When tetragonal ScTi₂Cu₄ in I4/mmm, no. 139 is calculated with DFT (r2SCAN), the electrical resistivity due to phonon scattering at 300 K in the direction of highest conductivity (r²SCAN plus any spin-orbit coupling correction) is 20.16 μΩ-cm.
We ran DFT (r2SCAN) on orthorhombic Zr₂BC in Cmcm, no. 63 and found that its electrical resistivity due to phonon scattering at 300 K in the direction of highest conductivity (r²SCAN plus any spin-orbit coupling correction) is 18.86 μΩ-cm.
We ran DFT (r2SCAN) on tetragonal Mg₂ZrCu in I4/mmm, no. 139 and found that its electrical resistivity due to phonon scattering at 300 K in the direction of highest conductivity (r²SCAN plus any spin-orbit coupling correction) is 34.32 μΩ-cm.
When tetragonal V₃B₂ in P4/mbm, no. 127 is calculated with DFT (r2SCAN), the electrical resistivity due to phonon scattering at 300 K in the direction of highest conductivity (r²SCAN plus any spin-orbit coupling correction) is 6.96 μΩ-cm.
We ran DFT (r2SCAN) on trigonal Y₃P₂Se in P3̄m1, no. 164 and found that its electrical resistivity due to phonon scattering at 300 K in the direction of highest conductivity (r²SCAN plus any spin-orbit coupling correction) is 12.92 μΩ-cm.
We ran DFT (r2SCAN) on orthorhombic La₂AlSi₃ in Imm2, no. 44 and found that its electrical resistivity due to phonon scattering at 300 K in the direction of highest conductivity (r²SCAN plus any spin-orbit coupling correction) is 16.27 μΩ-cm.
When orthorhombic Ni₂ZrGe in Pnma, no. 62 (spin-orbit: if heavy) is calculated with DFT (r2SCAN), the electrical resistivity due to phonon scattering at 300 K in the direction of highest conductivity (r²SCAN plus any spin-orbit coupling correction) is 44.21 μΩ-cm, the maximum-to-minimum directional resistivity ratio from r2SCAN with any spin-orbit coupling correction is 1.90, the Ziman resistivity ρ_e-ph at T = 77 K (r²SCAN plus SOC correction, if any) is 9.64 μΩ-cm, the temperature coefficient of the phonon-limited resistivity at 300 K is 0.360 % per K, the Drude relaxation time at 300 K (r2SCAN, with any spin-orbit correction) is 11.3 fs and the plasma energy ħω_p calculated with r2SCAN, including any SOC shift is 2.72 eV.
We ran DFT (r2SCAN) on cubic Ti₆Al₂H in Fm3̄m, no. 225 and found that its electrical resistivity due to phonon scattering at 300 K in the direction of highest conductivity (r²SCAN plus any spin-orbit coupling correction) is 62.15 μΩ-cm.
We ran DFT (r2SCAN) on cubic Y₃GaN in Pm3̄m, no. 221 and found that its electrical resistivity due to phonon scattering at 300 K in the direction of highest conductivity (r²SCAN plus any spin-orbit coupling correction) is 26.91 μΩ-cm.
We ran DFT (r2SCAN) on tetragonal LaZr₄N₅ in I4/m, no. 87 and found that its electrical resistivity due to phonon scattering at 300 K in the direction of highest conductivity (r²SCAN plus any spin-orbit coupling correction) is 25.39 μΩ-cm.
We ran DFT (r2SCAN) on orthorhombic Ag₃Cd₂ in Fdd2, no. 43 and found that its electrical resistivity due to phonon scattering at 300 K in the direction of highest conductivity (r²SCAN plus any spin-orbit coupling correction) is 5.52 μΩ-cm.
We ran DFT (r2SCAN) on orthorhombic Sr₄Zn₃Ge in Amm2, no. 38 (spin-orbit: if heavy) and found that its electrical resistivity due to phonon scattering at 300 K in the direction of highest conductivity (r²SCAN plus any spin-orbit coupling correction) is 36.02 μΩ-cm, its maximum-to-minimum directional resistivity ratio from r2SCAN with any spin-orbit coupling correction is 6.23, its Ziman resistivity ρ_e-ph at T = 77 K (r²SCAN plus SOC correction, if any) is 15.33 μΩ-cm, its (1/ρ)(dρ/dT) of the phonon-limited resistivity at 300 K in r2SCAN with any SOC correction is 0.344 % per K, its Drude relaxation time at 300 K (r2SCAN, with any spin-orbit correction) is 13.3 fs and its plasma energy ħω_p calculated with r2SCAN, including any SOC shift is 2.24 eV.
When Ti₂AlC MAX phase in P6₃/mmc, no. 194 (spin-orbit: if heavy) is calculated with DFT (r2SCAN), the electrical resistivity due to phonon scattering at 300 K in the direction of highest conductivity (r²SCAN plus any spin-orbit coupling correction) is 8.37 μΩ-cm, the maximum-to-minimum directional resistivity ratio from r2SCAN with any spin-orbit coupling correction is 3.95, the Ziman resistivity ρ_e-ph at T = 77 K (r²SCAN plus SOC correction, if any) is 0.66 μΩ-cm, the temperature coefficient of the phonon-limited resistivity at 300 K is 0.449 % per K, the Drude relaxation time at 300 K (r2SCAN, with any spin-orbit correction) is 28.1 fs and the plasma energy ħω_p calculated with r2SCAN, including any SOC shift is 3.95 eV.
We ran DFT (r2SCAN) on SrAg2 in Imma and found that its electrical resistivity due to phonon scattering at 300 K in the direction of highest conductivity (r²SCAN plus any spin-orbit coupling correction) is 8.11 μΩ-cm.
When Ti3GaN in Cmcm is calculated with DFT (r2SCAN), the electrical resistivity due to phonon scattering at 300 K in the direction of highest conductivity (r²SCAN plus any spin-orbit coupling correction) is 15.63 μΩ-cm.
We ran DFT (r2SCAN) on orthorhombic Zr₆ON₂ in Pnnm, no. 58 and found that its electrical resistivity due to phonon scattering at 300 K in the direction of highest conductivity (r²SCAN plus any spin-orbit coupling correction) is 115.29 μΩ-cm.